First-principles data

crystal, symmetry, functional, remark, formation energy [eV/atom], experiment
TaW5Mo6, Immm, r2SCAN+SOC, doubtful: it includes the strain energy of another functional's geometry, -0.05, -
HfSn2S2Te3Se, Cm, r2SCAN+D3(BJ), doubtful: it includes the strain energy of another functional's geometry, -0.65, -
lithium tungstate-IV, C2/c, DFT-LDA, doubtful: it includes the strain energy of another functional's geometry, -2.53, "Li2WO4 (hexagonal, R-3): formation enthalpy -1603.7 kJ/mol (298 K)"
Ag8In2Sn, C2/m, HSE, doubtful: it includes the strain energy of another functional's geometry, -0.04, -